amorphous In-Zn-O with In:Zn = 1:2, O atom (bonded to 1 In and 3 Zn; 2.81 Å from the defect) at an O vacancy holding one H (charge +1; as H on metal; the missing O was bonded to 4 Zn; nearest metals Zn at 1.8 Å, Zn at 1.8 Å, Zn at 2.0 Å, Zn at 2.4 Å and Zn at 3.1 Å) / HSE06 on r2SCAN geometries (remark: such values missed their lab check; a learned potential made the glass) / quadrupole coupling C_Q of ¹⁷O 2.88 MHz
wet-etch intermediate for aqueous NH<sub>3</sub>-aided hydrolytic cleavage of the Ge-Si bond in GeH(SiH<sub>3</sub>)<sub>2</sub>-SiH<sub>3</sub>, a cluster model of SiGe, 3 further explicit waters, etchant at 1 mol/L, direct path with no adduct; at this point: with the bond broken and a new group on the center / ωB97M-V/SMD//B3LYP-D4 / intrinsic atomic orbital charge on the central Ge 0.46 e / intrinsic atomic orbital charge on the leaving Si -0.27 e / Ge-O Wiberg bond order (new bond) 0.71
rhodium silicide (space group P2<sub>1</sub>3), B20 structure, in tension along [100], other stresses relaxed / DFT-r2SCAN / distance between the Rh-Si neighbours that the load stretches most (at 0% tensile strain) 2.527 Å / distance between the Rh-Si neighbours that the load stretches most (at 1% tensile strain) 2.552 Å / distance between the Rh-Si neighbours that the load stretches most (at 2.5% tensile strain) 2.598 Å / distance between the Rh-Si neighbours that the load stretches most (at 3.8% tensile strain) 2.644 Å / distance between the Rh-Si neighbours that the load stretches most (at 4.4% tensile strain) 2.674 Å / distance between the Rh-Si neighbours that the load stretches most (at 5% tensile strain) 2.705 Å
W growth on W(110) by thermal ALD with sequential exposures to WBr5 and AlH3(N(CH3)3), doses: 10 Pa for 2 s then 100 Pa for 10 s, with 5 s purges / a mean-field microkinetic model on rev-vdW-DF2 (worse than guessing on published processes) (remark: this model missed its lab check; whether it grows is reversed if a metal atom can join or leave the film with one halogen; saturation is unsure, as dense layers rebuild the surface; by-products leave only because the model's crowding weakens their binding; the cycles deposit an excess of the co-reactant's metal, off the film's composition, with solid C favoured; the co-reactant alone keeps depositing its own metal) / net W growth per cycle (300 °C) 19 atoms/nm² / net W growth per cycle (400 °C) 19 atoms/nm²
Si(100)-(2×1), with one H on each dimer atom, recoil ejection of SiH from the surface, kick 50° from the outward normal at a random open azimuth to the group SiH as a whole, which has 3 Si-Si bonds to the surface and whose Si lies 1.39 Å below the highest atom, 1.18 nm² cell at 0 K / r2SCAN molecular dynamics (remark: this method missed its lab check on differences between elements' cohesive energies; it passes close to another atom) / threshold recoil energy (at which the Si leaves as SiH2) 9.88 eV
a free-standing (100) film of 6 cation layers cut from β (C2/m) Ga2O3, indexed on a 12.2 × 3.0 × 5.8 Å cell, 2×1 cell, bare, doped with 1 Al for Ga per 35 Å² cell, dopants in the outermost cation layer / r2SCAN+rVV10 (remark: not checked against measurements; the k-mesh can miss a band edge) / ionisation energy (face near the dopants) 7.30 eV / ionisation energy (far face) 7.35 eV / electron affinity (face near the dopants) 4.34 eV / electron affinity (far face) 4.39 eV / calculated band gap (counting any surface states) 2.95 eV
wurtzite GaN (space group P63mc), Si on Ga's site next to interstitial N, charge +1, spin 1/2, about Cs symmetry, nucleus: Ga with 4 N at 1.96 Å, 2.9 Å from the atom with the most spin / PBEsol on HSE06 geometries / net spin on the atom (in its Voronoi cell) 0.003 electrons
reaction 3 HfCpCl3(g) + 5 NH3(g) → Hf3N4(s) + 3 CpH(g) + 3/2 H2(g) + 1/2 N2(g) + 9 HCl(g) / rev-vdW-DF2 (remark: this method missed its lab check, putting depositions too far uphill) / electronic reaction energy 8.91 eV / reaction free energy with each gas at 1 bar (200 °C) 4.29 eV / reaction free energy with each gas at 1 bar (300 °C) 3.62 eV / reaction free energy with each gas at 1 bar (400 °C) 2.94 eV
amorphous Ga-Zn oxide (Ga:Zn = 5:1), O atom (bonded to 3 Ga; 1.69 Å from the defect) at an O vacancy (charge +2; the missing O was bonded to 2 Ga and 1 Zn; nearest metals Ga at 1.6 Å, Ga at 2.4 Å, Zn at 2.8 Å, Ga at 3.4 Å and Ga at 3.6 Å) / LAK on r2SCAN geometries (remark: such values missed their lab check; a learned potential made the glass) / quadrupole coupling C_Q of ¹⁷O 6.26 MHz
the gas-phase ion-pair formation e⁻ + Y(NMe2)3 → Y(NMe2)2⁺ + NMe2⁻ + e⁻ / r2SCAN-D4//ωB97X-D3(BJ) (remark: not checked against measurements) / thermochemical threshold energy at 0 K 8.00 eV
bilayer of boron phosphide on WSSe (Se-W-S from the bottom) in AbA Bc stacking, sites lettered from the bottom, anions in capitals, strained to a common lattice / DFT (LDA) (remark: not checked against measurements) / interlayer spacing between the facing atomic planes 3.188 Å / electrostatic potential step (vacuum above minus below) -509.3 mV / interlayer shear mode of rigid layers 29.8 cm-1 / interlayer breathing mode of rigid layers 57.0 cm-1
molybdenum (space group Im-3m), W_Mo + C_i defect complex, 108-site supercell, 1.96 Å apart, sharing 4 host neighbours, C beside 5 Mo / DFT-r2SCAN / change in the relaxation volume on pairing 0.3 Å³ / largest displacement of a host atom 0.37 Å / Bader charge of W 0.15 e / shortest W-Mo distance 2.61 Å / displacement of W off the lattice site 0.37 Å / Bader charge of C -1.52 e
non-crystalline In–Ga–Zn oxide with [In]:[Ga]:[Zn] = 4:1:1, O atom (bonded to 3 In; to 4 In without the defect; 2.35 Å from the defect) at an O vacancy (charge +2; the missing O was bonded to 4 In; nearest metals In at 2.0 Å, In at 2.6 Å, In at 2.6 Å, In at 2.7 Å and In at 3.6 Å) / HSE06 on r2SCAN geometries (remark: such values missed their lab check; a learned potential made the glass; includes a lasting rearrangement of the glass) / quadrupole coupling C_Q of ¹⁷O 2.83 MHz
wurtzite aluminum nitride, Sc<sub>Al</sub>–Si<sub>Al</sub> complex, charge -1, atom: N with 1 Si at 1.78 Å, 2 Al at 1.84 to 1.85 Å and 1 Sc at 2.14 Å, 1.8 Å from the defect / DFT-r2SCAN / Bader charge of N (ground state) -2.28 e / change in the Bader charge of N (from the perfect crystal) 0.12 e
HCHO(ads) → HCO(ads) + H(ads) on Ru(0001) at an O precoverage of 11.8 nm⁻², 1.02 nm² cell / harmonic transition-state theory on RPBE//rev-vdW-DF2 (remark: the barrier may be too high, as the path starts above the reactants' lowest state; any barrier to entering the layer is left out) / log10 of the reaction probability per collision from the gas (300 °C, if the layer doesn't block it) -13.5
GaP(001)-2×2:H, neutral O atom on P's site, one H on each dimer, 1.18 nm² cell / r2SCAN+rVV10 (remark: includes a rearrangement of the surface) / mean length of the O atom's bonds to the host (in the third atomic layer) 2.08 Å / mean length of the O atom's bonds to the host (in the seventh atomic layer) 2.12 Å
silylation channel of the gas-phase GeH<sub>4</sub> + Si<sub>2</sub>Cl<sub>6</sub> reaction leading to GeH<sub>3</sub>SiCl<sub>3</sub> + SiHCl<sub>3</sub> / ωB97X-D3(BJ) / reaction entropy at 298 K and 1 bar 35.3 J/(mol K) / zero-point contribution to the reaction enthalpy 4.1 kJ/mol
Si-Si bond cleavage in SiH(SiH<sub>3</sub>)<sub>2</sub>-SiH<sub>3</sub> (a cluster model of silicon) by OH⁻ in aqueous solution, 6 further explicit waters, etchant at 1 mol/L, associative path / LC-ωPBE-D3(BJ)/SMD//B3LYP-D4 (remark: this method missed its lab check) / Gibbs energy of the reactant complex relative to the separated reactants (25 °C) 26.6 kJ/mol / Gibbs energy of the first transition state relative to the separated reactants (Si-O forms, 25 °C) 55.6 kJ/mol / Gibbs energy of the first intermediate relative to the separated reactants (adduct, 25 °C) 40.7 kJ/mol / Gibbs energy of the second transition state relative to the separated reactants (Si-Si breaks, 25 °C) 77.3 kJ/mol / Gibbs energy of the second intermediate relative to the separated reactants (with the bond broken and a new group on the center, 25 °C) 65.7 kJ/mol / Gibbs energy of the third transition state relative to the separated reactants (H transfer, 25 °C) 63.3 kJ/mol
Ge(OGeH<sub>3</sub>)<sub>2</sub>(OH)–OGeH<sub>3</sub> + H2O (aqueous Ge–O cleavage, GeO<sub>2</sub> cluster model), 3 further explicit waters, in pure water, associative path / B3LYP-D4/C-PCM (remark: this method missed its lab check) / Gibbs energy rise at 25 °C (between the two points that set ωB97M-V's barrier) 66.5 kJ/mol
reaction 3 Cu(P(CH3)3)Cp(g) + 4 Al(CH3)3(g) → Cu3Al(s) + 3 AlCp(g) + 3 P(CH3)3(g) + 12 CH3(g) / ωB97M(2) with measured sublimation enthalpies and rev-vdW-DF2's formation energy of the solid (remark: the same calculation in ωB97M-V missed its lab check) / reaction enthalpy at 298 K 22.96 eV
2H-CdS (P6₃mc) doped with Al at 6.25% of the Cd sites (1.2×10²¹ Al per cm³), periodic array of neutral dopants, at the undoped r2SCAN+rVV10 lattice, no spin-orbit coupling / LAK on r2SCAN geometries (remark: the same calculation in HSE06 missed its lab check) / rise of the absorption edge (undoped host with as many electrons in rigid bands) 1.521 eV / optical effective mass (undoped host with as many electrons in rigid bands) 0.508 m_e / unscreened plasma energy (undoped host with as many electrons in rigid bands) 1.84 eV
amorphous In-Ga-Zn oxide (In:Ga:Zn = 1:2:1), Zn atom (bonded to 4 O; 3.86 Å from the defect) at interstitial H (charge -1; as a hydroxyl; nearest metals Ga at 2.4 Å, Ga at 2.4 Å, In at 2.8 Å, Ga at 2.9 Å and Ga at 3.0 Å) / HSE06 on r2SCAN geometries (remark: such values missed their lab check; a learned potential made the glass; it may ionize in a larger cell; metals trap two of the electrons, and in HSE06 such forms are almost never as stable as charge +1; includes a lasting rearrangement of the glass) / quadrupole coupling C_Q of ⁶⁷Zn -20.0 MHz
bare Cu(111) slab, N atom (bonded to O and Co, and to 2 Cu of the surface) of intact adsorbed Co(CO)3(NO), coverage 1.14 per nm² / r2SCAN ΔSCF on r2SCAN+rVV10 geometries (remark: its lab check passed, but had no case like this) / core-level N 1s binding energy (from the Fermi level, calibrated to one measured line) 398.38 eV
aqueous-phase reaction of F⁻ with Si(SiH<sub>3</sub>)F<sub>2</sub>-SiH<sub>3</sub> (Si cluster model) that breaks the Si-Si bond, 4 further explicit waters, etchant at 1 mol/L, associative path / LC-ωPBE-D3(BJ)/SMD//B3LYP-D4 (remark: this method missed its lab check; the change with temperature is unreliable) / log10 of the Eyring rate per bond in s⁻¹ (80 °C, 1 mol/L of etchant) 1.1